| Compound | Symmetry | System | Method | Remark | Result |
|---|---|---|---|---|---|
| a single Re adatom on bare AlN(10-10) | - | - | rev-vdW-DF2 | the same calculation in r2SCAN+rVV10 missed its lab check on barriers; assumes that the spin changes freely along the path; functionals disagree on its spin | ΔE_hop, easy direction 0.432 eV; second-lowest directional hopping barrier for surface diffusion 1.845 eV |
| AlH(CH3)2* dissociation to Al(CH3)2* and H* on the Al/Sc-terminated Al3Sc(111) surface at a preadsorbed CH3 coverage of 8.6 nm⁻² | - | supercell area of 1.16 nm² | r²SCAN+rVV10//rev-vdW-DF2 | the same calculation in rev-vdW-DF2 missed its lab check on clean surfaces' barriers | forward activation barrier from the adsorbed reactant 0.89 eV; reverse barrier height, Eb,rev, from products at infinite separation on the surface 0.93 eV; transition-state level on the energy profile, with the gas-phase reactant as zero 0.29 eV |
| cubic InP | F-43m, cubic | N(P)–H(i) center, charge 0, spin 1/2, about C3v symmetry, nucleus: H with 1 N at 1.03 Å, part of the defect, 2.32 Å from the atom with the most spin | HSE06 | - | isotropic ¹H HFCC a_iso -25.6 MHz; axial component b of the ¹H hyperfine tensor (with A∥ = a + 2b) 19.4 MHz; Voronoi atomic spin population ρ 0.215 electrons; PAW-sphere s spin population of the atom -0.005 electrons; p-orbital spin population in the atom's PAW sphere 0.013 electrons |
| interstitial O near the interface of Al2O3 on Al0.25Ga0.75N(0001) | - | 0.9 Å into the amorphous Al2O3 from interface 1, the Ga face, (0001), of Al0.25Ga0.75N against Al2O3, bonded to 3 Al at charge +1, bonded to 3 Al at charge -2, Fermi level at the VBM of Al0.25Ga0.75N, against O2 molecules | HISS | one site in one model; not checked against measurements | defect formation energy in charge state -1 3.22 eV; defect formation energy in charge state -2 5.04 eV |
| In-Ga-Zn oxide (amorphous, 1:1:2 metal atomic ratio) | - | O atom (bonded to 1 In, 1 Ga and 1 Zn; 2.85 Å from the defect) at an O vacancy holding two H (charge 0; as two H on metals; the missing O was bonded to 1 Ga and 2 Zn; nearest metals Ga at 1.9 Å, Zn at 1.9 Å, Zn at 2.1 Å, Zn at 3.1 Å and Ga at 3.3 Å) | r2SCAN | not checked against measurements; a learned potential made the glass; with the core hole its sign may differ | O 1s binding energy shift in the initial-state approximation, relative to the O mean in the pristine film -0.03 eV; ΔEB(O 1s, initial state) with respect to the same site in the defect-free cell 0.01 eV |
| Ge(100)-(2×1):F with one F per dimer atom | - | etch step (*Ge)2(*GeF)GeF + MeOH(g) → (*Ge)2(*GeF)Ge(OCH3) + HF(g) (MeOH replacing F), cell area 1.28 nm² | r²SCAN+rVV10 | - | Ge-O distance at the transition state (a bond that the reaction forms) 1.94 Å; F-H distance at the transition state (a bond that the reaction forms) 1.51 Å; scissile O–H bond length in the transition structure 1.03 Å; scissile Ge–F bond length in the transition structure 2.25 Å |
| zinc blende SiC | - | B(C)–N(C) center, 3C stacking, Q = +1 e, electron spin 1/2, symmetry ≈ Cs | r²SCAN on HSE06 geometries | - | sum of B atomic spin populations 0.28 electrons; sum of C atomic spin populations 0.54 electrons; sum of N atomic spin populations 0.00 electrons; sum of Si atomic spin populations 0.17 electrons |
| Al–P bond cleavage in Al(OH)2(H2O)-PH2 (a cluster model of AlP) by HCl in aqueous solution | - | pathway with the new ligand coordinating to the metal first, 3 additional explicit waters, preformed etchant complex at 1 mol/L | LC-ωPBE-D3(BJ)/SMD//B3LYP-D4 | this method missed its lab check; the metal has fewer neighbors than in many solids, so may react far more easily than its film; the metal may hold too few waters; ωB97M-V's barriers on metals are below measured ones | Gibbs free energy of activation ΔG‡ at 25 °C for the greatest climb from the reactants or any previously reached minimum 38.6 kJ/mol; log10(k_Eyring/s⁻¹) per bond at 25 °C with 1 mol/L pre-associated etchant 6.0 |
| wurtzite ZnO | P63mc, hexagonal | Pt(Zn), charge-state-specific ground-state geometry | DD-r²SCAN | the spin is unsure; not checked against measurements | (2+/+) defect level above the top of the valence band 1.00 eV; d(ET − EV)/dp, +2/+1 level -26 meV/GPa; pressure coefficient of EC − ε(+2/+1) 41 meV/GPa |
| clean Ir(111) surface | - | band of the C-C stretch of CH bonded to two C and Ru (mixed with the C-C stretch of CH2 bonded to two C; bend of CH bonded to two C and Ru; the higher in wavenumber of 2 such; 2 modes per cell) at the reacting site after the step Ru(EtCp)2 → C14H17Ru* + H* (Ru(EtCp)2 dissociates at a C-H bond of an ethyl's CH3), 1.0 nm² surface cell | PBEsol | such values missed their lab check in r2SCAN+rVV10; the product may have lower forms | intensity-weighted ⟨ν̃_harm⟩ 1465 cm⁻¹ |
| β-ZrF4(100) plus one ZrF4 formula unit | - | reaction ZrH* + 3 F* → ZrHF3(g) at the added Zr atom (originally bonded to 6 F), 1.54 nm² supercell | HSE06-D3(BJ)//r²SCAN+rVV10 | not checked against measurements | energy required for desorption of the etch product 1.67 eV |
| AlCo | Pm-3m, cubic | free-standing wire, 1.47 nm across and running along [111],, Al37Co37 per period, 74 atoms in total | r²SCAN on rescaled PBEsol geometries | functionals differ widely on its moments | N(EF) 0.291 states/(eV atom) |
| SiO2 on Si3N4 | - | N atom (bonded to 2 Si at 1.69 to 1.75 Å and 1 Al at 1.76 Å; bonded to the added Al; 3.0 Å into the amorphous Si3N4 from the interface) at a Si dangling bond (backed by three N) with Al in place of the Si (charge 0; 1.8 Å into the amorphous Si3N4 from the interface) in a stack | HSE06 ΔSCF | atoms' shifts narrowly missed their lab check; one small model of the interface | N 1s CLS vs. the same atom with the defect absent -0.36 eV |
| amorphous SiO2 with 4.1 OH per nm² | - | etch step (*O)3Si(OH) + HF(g) → (*O)2SiF(OH) + *OH (HF breaking the Si-O back bond, with a neighbouring group of the surface as the proton's relay), at a site where one Si atom starts bonded to O at 1.60, O at 1.63, O at 1.64, O at 1.64 Å, 1.45 nm² cell | r²SCAN+rVV10 | not checked against measurements; one patch of a glass that a learned potential made; one site of one small amorphous model; the surface is metastable, as it has a lower form | reaction energy referenced to the separated reactants 0.07 eV; reaction energy relative to the separated reactants, at the most favorable site found -1.68 eV |
| wurtzite GaN | P63mc, hexagonal | Ge(Ga)–F(i) center, charge 0, Cs symmetry, local vibrational mode: the 6th highest of 8 found about its light atoms, mainly a stretch of Ge-F, in a phonon gap | r2SCAN | further local modes may be missing | proportion of the vibrational mode's kinetic energy localised on the fluorine of the defect 0.71; modal KE fraction (N neighbour, 2.28 Å from defect F) 0.04; fractional contribution to the mode kinetic energy from a Ge neighbour 1.95 Å away from the F of the defect 0.04; modal KE fraction (N neighbour, 2.43 Å from defect F) 0.03; modal KE fraction (N neighbour, 2.30 Å from defect F) 0.02; modal KE fraction (N neighbour, 2.31 Å from defect F) 0.02 |
| Al3Ru2 | I4/mmm, tetragonal | Na impurity, rich limits from the elemental reference phases or the onset of spontaneous vacancy formation, neglecting secondary compound phases | r2SCAN | this method missed its lab check; this route is in doubt | Ru-rich equilibrium activation enthalpy of diffusion via V_Ru, with its most stable site as the zero of energy 6.40 eV; Ru-rich equilibrium activation enthalpy of diffusion via V_Al, with its most stable site as the zero of energy 3.05 eV; Al-rich equilibrium activation enthalpy of diffusion via V_Ru, with its most stable site as the zero of energy 3.37 eV; Al-rich equilibrium activation enthalpy of diffusion via V_Al, with its most stable site as the zero of energy 6.40 eV |
| bilayer of α-In2Se3-type Al2Te3 (fourfold side up) on α-In2Se3-type Al2Te3 (fourfold side down) in AbBcA AcBbA stacking | - | stacking sequence read from the bottom up, capital letters denote anions | HSE06-D3(BJ) on r²SCAN+rVV10 geometries | not checked against measurements; sensitive to the layer spacing, which this method didn't relax | energy difference relative to the AbBcA BaCcB stacking configuration 159.04 meV per unit cell |
| gaseous Ge(dmae)2 | - | name: bis(2-dimethylaminoethoxo)germanium | G0W0@ωB97X-D3(BJ)//ωB97X-D3(BJ) | - | vertical ionization energy from occupied level 1 (counted from the HOMO, degenerate levels as one) 7.4 eV; vertical ionization energy from occupied level 2 (counted from the HOMO, degenerate levels as one) 8.8 eV; vertical ionization energy from occupied level 3 (counted from the HOMO, degenerate levels as one) 9.2 eV; vertical ionization energy from occupied level 4 (counted from the HOMO, degenerate levels as one) 9.6 eV; vertical ionization energy from occupied level 5 (counted from the HOMO, degenerate levels as one) 10.0 eV; vertical ionization energy from occupied level 6 (counted from the HOMO, degenerate levels as one) 10.2 eV |
| Re on Pd's site in amorphous Pd80Si20 | - | mean over sites | PBEsol on r²SCAN geometries | not checked against measurements; a learned potential made the glass; some hops differ from the host atom's; only 1 site gave a value; sites were chosen for an easy hop of the host's atom | impurity–vacancy binding energy with a neighboring V_Pd (positive values mean attraction) -0.25 eV |
| near-interfacial N_i defect in an a-HfO2/a-In3GaZn2O8 stack | - | 0.6 Å into the amorphous In3GaZn2O8 from interface 2, bonded to 2 O at charge +3, bonded to 2 Hf + 1 In + 1 O at charge -1 | HSE06 | one site in one model; the glass itself may hold the carrier; includes a wider rearrangement of the stack; not converged with the cell's size; this method missed its lab check | +2/+1 CTL referenced to the VBM of amorphous HfO2 1.92 eV; E_CBM(a-HfO2) − ε(+2/+1) 3.63 eV; +1/0 CTL referenced to the VBM of amorphous In3GaZn2O8 2.06 eV; E_CBM(a-In3GaZn2O8) − ε(+1/0) 0.21 eV; +1/0 CTL referenced to the VBM of amorphous HfO2 2.04 eV; E_CBM(a-HfO2) − ε(+1/0) 3.51 eV |
| aqueous [Co(C8H4O4)(H2O)5] | - | octahedral, quartet, ligand bound by 1 carboxyl O; ligand, in any protonation state: phthalate | ωB97M-V/SMD//B3LYP-D4 with no outer waters | - | Wiberg index of the cobalt–carboxyl oxygen bond 0.20; lowest Co–OH2 Wiberg bond index 0.15; highest Wiberg bond index (WBI) between Co and a coordinated water molecule 0.17 |
| reaction NbCp2* + H* → Nb(Cp)* + CpH* on Si-terminated NbSi2(10-12) | - | - | harmonic transition-state theory on rev-vdW-DF2 | this method missed its lab check on barriers; an adsorbate's ring lies on the surface, and has nearly left its metal; a lower path, on which other bonds change too, may exist; the barrier may be far too high, as the path may not begin at the reactant's lowest pose; the path's real top is probably higher; only an estimate, as no saddle converged | base-10 logarithm of the per-site forward rate constant in s⁻¹ at 200 °C and unit coverages -2.8; base-10 logarithm of the per-site forward rate constant in s⁻¹ at 300 °C and unit coverages 0.0; base-10 logarithm of the per-site forward rate constant in s⁻¹ at 400 °C and unit coverages 2.0 |
| oxygen-vacancy–nitrogen complex near the interface of m-HfO2(001) grown on a-SiO2 | - | defect depth 0.8 Å from interface 2, host m-HfO2 | HSE06 | one site in one model; a lower state of another sort isn't counted; not checked against measurements | passivation reaction energy (negative if exothermic) exchanging atoms with N2 molecules (Fermi level at mid-gap of monoclinic HfO2) 1.08 eV; passivation reaction energy (negative if exothermic) from NH3, releasing 3/2 H2 (Fermi level at mid-gap of monoclinic HfO2) 2.19 eV |
| MoO2Cl2 adsorbed on zinc-blende ZnS(110), with one H2S for each top Zn, a third of them split into SH and H | - | coverage 0.82 per nm², intact | rev-vdW-DF2//r²SCAN+rVV10 | not checked against measurements | adsorption energy E_ads (negative = exothermic) -0.72 eV |